Simulation summary

When In(SeO3)Cl (space group Pnma) is calculated with r2SCAN+rVV10, the magnetic moment is 0.00 μB/atom.

We ran r2SCAN, for the best-conducting or the mean polarisation on MgZr₃CN₃ (space group No. 221) and found that its energy ħω_pl of the lowest plasma resonance (highest-conductivity or mean polarisation) is 1.53 eV.

We ran r2SCAN+U on Ni4VO4(PO4)F2 (space group Cc) and found that its MFP above which phonons contribute half of κL at 300 K from the Boltzmann transport equation with r²SCAN+U is 45.6 nm and its Γ_4ph/Γ_total of heat-carrying phonons at 300 K (r2SCAN+U, BTE) is 4.7 %.

When Ga₅As₅H₅I₂BrCl₂ (space group No. 31) is calculated with HSE06+D3, the calculated energy band gap is 2.41 eV.

When LiAl₃B₈ (space group No. 191) is calculated with DFT-r2SCAN, the magnetic moment is 0.00 μB/atom.

We ran DFT-r2SCAN on PtAu₂Al₆ (space group No. 71) and found that its minimum ħω_p over polarizations is 7.40 eV, its ωp,mid/ωp,max (principal values) is 0.98, its fraction of incident solar radiation absorbed by a flat surface is 23 %, its light transmittance τv of a layer of thickness 10 nm under daylight illumination is 70 %, its plasmonic figure of merit −ε′/ε″ at 633 nm is 4.09 and its reflectance at 633 nm is 88 %.

We ran r2SCAN+rVV10 on TlTe₃ (space group No. 229) and found that its rigidity modulus is 12 GPa and its E-modulus is 34 GPa.

We ran Boltzmann equation in r2SCAN+rVV10 on CsAgSiTe3 (space group P213) (temperature: 300) and found that its lattice thermal conductivity (κxx + κyy + κzz)/3 at 300 K (r2SCAN, BTE) is 0.20 W/m-K, its κ_lat along the lowest-conductivity axis (T = 300 K, BTE, r²SCAN) is 0.20 W/m-K, its κL anisotropy (max/min) at 300 K from the r²SCAN phonon BTE is 1.00, its mean relative phonon linewidth at 300 K (dispersion-corrected r2SCAN) is 4.7 % and its wave-like tunneling fraction of the lattice thermal conductivity at 300 K from r2SCAN with van der Waals corrections is 60 %.

When VCoAs (space group No. 216) is calculated with DFT-r2SCAN, the transport spin polarization (negative if minority spins dominate) is 100 %, the smallest principal value of the plasma frequency tensor is 2.34 eV, the largest plasma energy ħω_p along any direction is 2.34 eV, the ρλ product is 18.7 10⁻¹⁶ Ω m², the resistivity × electron MFP, best axis is 18.7 10⁻¹⁶ Ω m² and the ρλ along the worst axis is 18.7 10⁻¹⁶ Ω m².

We ran DFT-r2SCAN on NbCuSi(112) surface (space group No. 62) and found that its WF is 4.67 eV.

We ran r2SCANh on Rb₄Hf₄Ge₃O₁₆ (space group No. 1) and found that its calculated energy band gap is 4.67 eV.

When MgSiSe3 (space group Cm) is calculated with DFT-r2SCAN, the magnetic moment is 0.00 μB/atom.

We ran Meep, on r2SCAN on TiTa4N6 (space group P6322) (gap: HSE06, wavelength: 248, period: 100, width: 30, height: 240) (remark: a lower bound) and found that its ER of the wire-grid polarizer (WGP) at 248 nm is 63.8 dB.

We ran r2SCAN+U on Na₂Fe₄CrV₅O₁₆ (space group No. 20) and found that its calculated density is 4.60 g/cm³ and its energy above the convex hull of competing phases is 23 meV per atom.

We ran Boltzmann equation in r2SCAN on ZnSi₇P₂ (space group No. 119) (temperature: 300, grain: 20) and found that its lattice thermal conductivity (κxx + κyy + κzz)/3 at 300 K (r2SCAN, BTE) is 39.82 W/m-K, its κ_lat along the lowest-conductivity axis (T = 300 K, BTE, r²SCAN) is 21.90 W/m-K, its κL anisotropy (max/min) at 300 K from the r²SCAN phonon BTE is 2.23, its average frequency-normalised phonon linewidth at 300 K (Boltzmann transport, r2SCAN) is 0.44 %, its ratio of coherence conductivity κc to total lattice thermal conductivity κL at 300 K (BTE with the r2SCAN functional) is 0.35 % and its direction-averaged κL (r2SCAN, 300 K, 20 nm grains) is 7 W/m-K.

When Na₆NiSi₂ (space group No. 164) is calculated with DFT-r2SCAN, the rigidity modulus is 8 GPa and the E-modulus is 20 GPa.

We ran DFT-HSE06 on Zn3SeS2 (space group Cmc21) and found that its calculated energy band gap is 3.09 eV.

We ran DFT-HSE06 on Ga₂Ti₂O₇ (space group No. 12) and found that its calculated direct band gap is 4.19 eV.

We ran AMSET without the carriers' screening of phonons (r2SCAN's bands fitted to HSE06's, with spin-orbit coupling) on α-tin(II) sulfide (space group No. 62) (temperature: 600, bands: hse06, carriers: holes, doping: 19) and found that its POP share of the total hole scattering rate at 600 K (pure crystal) is 87 %, its hole POP scattering rate at 600 K (undoped crystal) is 130.4 per ps and its AMSET-predicted Seebeck coefficient α at nh = 10¹⁹ cm⁻³ and T = 600 K is 392 μV/K.

We ran DFT-HSE06 on Cs₂PdTe (space group No. 63) and found that its volume is 40.1 Å³/atom.

When Li₂Al₂GeP₄ (space group No. 23) is calculated with DFT-r2SCAN, the E_form is -0.55 eV atom⁻¹.

We ran DFT-r2SCAN on B₅CN₄ (space group No. 51) and found that its E_form is -0.99 eV atom⁻¹.

We ran DFT-HSE06 on MgSn₃Ge₄Te₈ (space group No. 160) and found that its calculated energy band gap is 0.51 eV.

When VFe9Co2Si4 (space group Cmmm) is calculated with phonons alone in PBEsol, with the spins held in order, at 300 K, the electron-phonon resistivity ρe-ph at T = 300 K is 27.53 μΩ cm and the phonon-limited electron mean free path at 300 K is 16.5 nm.